Computed values

## LaMnO3 in Pnma, No. 62, u: 10.0, double counting: following, kelvin: 600
PBEsol+DMFT at 600 K with U = 10 eV results
DMFT magnetic-ion character of the band-edge states (lesser of the two edge values, 0 if there is no gap or a broad band defines it): 0.0 %

## LiNiMn2F7 in P-1
r2SCAN+U results
formation energy from the elements: -2.8 eV/atom

## NaMn(OH)4 in P-1, No. 2
r2SCAN+rVV10 results
magnetic moment: 0.0 μ_B/atom

## Ba2SiO3(CO3) in P21, No. 4, start: r²SCAN
GW (G0W0 from r2SCAN) results
calculated energy band gap: 7.8 eV

## Ra2CaMoO6 in Fm-3m, No. 225
DFT (PBEsol) results
formation energy from the elements: -2.7 eV/atom

## Rb2SbBrCl4 in Cm, No. 8
r2SCAN+rVV10 results
formation energy from the elements: -1.7 eV/atom

## Na2MnVF6 in P21/c, No. 14
DFT (PBE) results
magnetic moment: 0.2 μ_B/atom

## KCuMn2O6 in Cmcm, No. 63
r2SCAN+U results
volume per atom: 14 A^3/atom

## Li2InAlTe4 in I-4, No. 82
HSEsol results
calculated energy band gap: 2.6 eV

## CoIBr in I212121
r2SCANh results
calculated lowest direct bandgap: 3.12 eV
ρ: 4.22 g/cm^3

## Y3Mg4Al2 in P-62m, No. 189
DFT (PBE) results
ρ: 3.13 g/cm^3
energy above the convex hull of competing phases: 5 meV per atom
cohesive energy Ec: 3.08 eV/atom
density of states at the Fermi energy: 0.50 per eV per atom

## CoNi2ZnAl2 in P4/mmm, No. 123
r2SCAN meta-GGA results
bulk modulus: 179 GPa

## HfMoO5 in P21/c, No. 14
r2SCAN meta-GGA results
ρ: 6.75 g/cm^3
energy above the convex hull of competing phases: 47 meV per atom
cohesive energy Ec: 6.51 eV/atom

## beta-PtO2
r2SCAN meta-GGA results
ρ: 11.73 g/cm^3
energy above the convex hull of competing phases: -171 meV per atom
cohesive energy Ec: 4.41 eV/atom
expt.: PtO2 (P-3m1): density = 10.2 g/cm³

## CaAu2Ga in Cmcm, No. 63
r2SCAN meta-GGA results
bulk modulus: 82 GPa

## Li2ReO4 in Cmce, No. 64
r2SCAN meta-GGA results
volume per atom: 10 A^3/atom